Simulation summary

At the DFT-HSE06 level, the complex formed by the H interstitial and an In substitutional on Hf in m-hafnium oxide (charge +1, spin 1/2, about C1 symmetry, nucleus: Hf with 7 O at 2.07 to 2.20 Å, 2.07 Å from the atom with the most spin) (remark: the isotropic part lacks core polarization) shows an isotropic hyperfine coupling constant of ¹⁷⁷Hf of -22.5 MHz and a dipolar ¹⁷⁷Hf hyperfine coupling constant T (A∥ = a_iso + 2T) of 0.74 MHz.